Calculated properties

[ωB97X-D3(BJ)] gaseous SbF2⁻, singlet, anion of: antimony difluoride: Sb–F distance (center to ligand) = 1.989 Å, angle F-Sb-F = 94 degrees
[r2SCAN on r2SCAN+rVV10 geometries] Ru(0001), with a quarter layer of O in hcp hollows (2×2), Mo atom (bonded to O and 4 Cl, and to O of the surface) of intact adsorbed MoOCl4, coverage 0.99 per nm² (remark: at best metastable, as a reacted form is lower): atoms-in-molecules (AIM) charge on Mo in the ground state = 2.09 e, final-state Bader charge of Mo, including the core-hole charge = 1.66 e, number of electrons gained by the adsorbate on core-hole formation from Bader analysis, which overestimates the charge transfer = 1.14
[HSE06 (relaxed in HSE06)] one H atom captured in an O vacancy in a-InGaZnO_x (In:Ga:Zn = 1:1:4), site average, E_F at the conduction-band edge, referenced to ½O2 and ½H2 (remark: a learned potential made the glass; not checked against measurements): formation energy of the defect in the +1 charge state = 3.18 eV
[r2SCAN on r2SCAN+rVV10 geometries] compacted amorphous SiO2, one NH3 molecule, in the ring of 6 Si and 6 O forming one cell's limiting constriction, whose centre lies 2.05 Å from the nearest atom of the undistorted network, shortest contact 1.70 Å for H···O (remark: not checked against measurements; the glass is a bond-switching model; a lower path may be missing): permeation barrier (highest point on the lowest-barrier path through the glass, relative to the free gas) = 2.02 eV, migration barrier from the lowest-energy site to the highest saddle point on the most favorable path through the glass = 2.37 eV
[PBEsol on HSE06 geometries] 4H-silicon carbide, fluorine–vacancy complex (F_C–V_Si), 4H polytype, charge +2, spin 3/2, on the hexagonal site of Si and the quasi-cubic site of C, about Cs symmetry, nucleus: Si with 4 C at 1.84 to 1.89 Å, 1.84 Å from the atom with the most spin (remark: a state with opposed spins is lower; not HSE06's ground state): spin density integrated over the atom's Voronoi cell = 0.017 electrons
[LAK on r2SCAN geometries] amorphous In-Ga-Zn oxide (In:Ga:Zn = 5:1:3), In atom (bonded to 6 O; to 5 O without the defect; 3.82 Å from the defect) at interstitial H (charge -1; as H on metal; nearest metals In at 1.9 Å, In at 2.1 Å, Ga at 2.2 Å, Zn at 3.0 Å and Zn at 3.1 Å) (remark: such values missed their lab check, which had only other elements; a learned potential made the glass; usually not the lowest form at this charge): ¹¹⁵In NQCC (C_Q) = -172 MHz
[PBE0-D3(BJ)] gas-phase reaction Ba(Me-amd)2 + H2O → Ba(OH)(Me-amd) + HMe-amd, Me-amd: N,N'-dimethylacetamidinato (remark: not checked against measurements): enthalpy change of the reaction at 298 K = 11.5 kJ/mol, entropy of reaction at 298 K and 1 bar = 35 J/(mol K)
[ωB97X-D3(BJ)] gas-phase reaction MoO2Br2 + cyclo[NHSiH2NHSiH2] → MoO(cyclo[NSiH2NHSiH2])(OH)Br2, second reactant: a molecular model of a silazane ring of two Si; surface modeled: silicon nitride: Hirshfeld (stockholder) charge of molybdenum in the product = 0.85 e
[DD-r2SCAN] cubic yttrium(III) oxide, nickel replacing yttrium (Ni_Y), energetically preferred configuration in each charge state (remark: not checked against measurements): V_rel (q = 0) = -13.2 Å³
[B2GP-PLYP-D3(BJ)//ωB97X-D3(BJ)] gaseous GaMeI2, name: diiodo(methyl)gallium (remark: not checked against measurements): adiabatic ionization energy = 8.92 eV, EA_ad = 1.38 eV
[PBEsol on r2SCAN geometries] TaN (P-6m2), Ru migration by the vacancy mechanism, on N's site, paired with a vacancy of N, rich limits set by the pure elements or spontaneous vacancies, ignoring other compounds (remark: the same calculation in r2SCAN missed its lab check; may not be converged with the cell's size; diffusion in real samples may be far faster): diffusion activation energy at the equilibrium vacancy concentration under Ta-rich conditions = 3.86 eV, diffusion activation energy at the equilibrium vacancy concentration under N-rich conditions = 6.52 eV
[HSE06 on r2SCAN+rVV10 geometries] cation-anion co-doped m-ZrO2 (P21/c), Ga on 12.5% of cation sites, F on 6.25% of anion sites, relaxed lattice parameters and positions (zero stress), one Zr28Ga4O60F4 SQS, no configurational averaging (remark: not checked against measurements): calculated band-gap energy (counting any defect levels) = 5.35 eV
[r2SCAN-D4//ωB97X-D3(BJ)] gas-phase dissociative electron attachment e⁻ + SiH(NEt2)2 → SiH(NEt2) + NEt2⁻ (remark: not checked against measurements): E_th (thermochemical, 0 K) = 1.60 eV
[LDA on r2SCAN geometries] platinum monogermanide (Pnma, No. 62), slip by [010] on (001), glide-plane interlayer distance 1.07 Å, b the shortest and c the longest cell axis (remark: not checked against measurements): unstable stacking fault energy γ_usf with relaxation only normal to the slip plane = 1420 mJ/m²
[binary-encounter-Bethe (BEB) theory on Hartree-Fock orbitals with an ωB97M-V threshold] gaseous GeF2, name: difluorogermylene (remark: not checked against measurements): total cross section for ionization by electron impact at 12 eV = 0.0128 Å², total cross section for ionization by electron impact at 15 eV = 0.279 Å², total cross section for ionization by electron impact at 20 eV = 0.940 Å², total cross section for ionization by electron impact at 30 eV = 2.44 Å², total cross section for ionization by electron impact at 50 eV = 3.91 Å², total cross section for ionization by electron impact at 70 eV = 4.46 Å²
[DFT-r2SCAN] amorphous oxide of In and Ga in the atomic ratio 3:1, O atom (bonded to 2 In and 1 Ga at 1.84 to 2.10 Å), melt-quench model no. 2, without defects (remark: such values missed their lab check; a learned potential made the glass): nuclear quadrupole coupling constant C_Q of ¹⁷O = 5.27 MHz, quadrupole asymmetry parameter η = 0.51